ZnNiO(AsO4) (Pnma); r2SCAN+U; electron density-of-states effective mass: 0.78 m_0; 300 K effective density of conduction-band states NC: 1.7e+19 cm⁻³; splitting between the lowest CB and the next like-spin CB: 0.00 eV; E_CBM(opposite spin) − E_CBM: 1.98 eV; hole effective mass mp*: 1.5 m_0; hole DOS effective mass: 0.89 m_0
CrMgSF₅ (No. 2); r2SCAN+U; electron density-of-states effective mass: 2.4 m_0; 300 K effective density of conduction-band states NC: 9.1e+19 cm⁻³; splitting between the lowest CB and the next like-spin CB: 0.04 eV; hole effective mass mp*: 1.3 m_0; hole DOS effective mass: 5.9 m_0; effective valence band density of states (300 K): 3.6e+20 cm⁻³
C₉H₄Cl₆O₄ (No. 4); r2SCAN+rVV10; electron density-of-states effective mass: 16 m_0; 300 K effective density of conduction-band states NC: 1.5e+21 cm⁻³; energy offset of the second conduction band from the first: 0.00 eV; hole effective mass mp*: 25 m_0; hole DOS effective mass: 11 m_0; effective valence band density of states (300 K): 9.1e+20 cm⁻³
rubidium calcium lead fluoride (Rb₃CaPb₂F₉) (No. 164); DFT (r2SCAN); electron density-of-states effective mass: 3.1 m_0; 300 K effective density of conduction-band states NC: 1.4e+20 cm⁻³; energy offset of the second conduction band from the first: 0.08 eV; hole effective mass mp*: 1.1 m_0; hole DOS effective mass: 1.0 m_0; effective valence band density of states (300 K): 2.6e+19 cm⁻³
Na2Ge2Se5 (Pna21); r2SCAN+rVV10; electron density-of-states effective mass: 0.71 m_0; 300 K effective density of conduction-band states NC: 1.5e+19 cm⁻³; energy offset of the second conduction band from the first: 0.01 eV; hole effective mass mp*: 2.7 m_0; hole DOS effective mass: 5.4 m_0; effective valence band density of states (300 K): 3.2e+20 cm⁻³
sodium silver cadmium bromide (Na₂Ag₂CdBr₆) (No. 12); r2SCAN+rVV10; electron density-of-states effective mass: 0.32 m_0; 300 K effective density of conduction-band states NC: 4.5e+18 cm⁻³; energy offset of the second conduction band from the first: 2.06 eV; hole effective mass mp*: 1.9 m_0; hole DOS effective mass: 3.3 m_0; effective valence band density of states (300 K): 1.5e+20 cm⁻³
NaGe₃AsP₂ (No. 26); DFT (r2SCAN); electron density-of-states effective mass: 0.44 m_0; 300 K effective density of conduction-band states NC: 7.3e+18 cm⁻³; energy offset of the second conduction band from the first: 0.47 eV; hole effective mass mp*: 0.83 m_0; hole DOS effective mass: 1.8 m_0; effective valence band density of states (300 K): 6.3e+19 cm⁻³
strontium zirconium vanadium oxide (SrZrV₂O₈) (No. 164); DFT (r2SCAN); electron density-of-states effective mass: 2.4 m_0; 300 K effective density of conduction-band states NC: 9.3e+19 cm⁻³; energy offset of the second conduction band from the first: 0.00 eV; hole effective mass mp*: 2.2 m_0; hole DOS effective mass: 3.8 m_0; effective valence band density of states (300 K): 1.9e+20 cm⁻³